compound & symmetry & theory & mean Mg Bader volume [Å³] & mean Ir Bader volume [Å³] & mean Zn Bader volume [Å³] \\
\hline
Mg3IrZn2 & P2/m & DFT (r2SCAN) & 5.6 & 31.3 & 24.1 \\